At the PET-OMat-S (machine-learned potential) level, the neutral point defect $\mathrm{Au_{Pd}}$ in Ca$_{2}$Pd$_{3}$Au in R-3m (24-site supercell, all Δμ = 0 relative to the elemental phases) shows an energy of formation of -0.06 eV.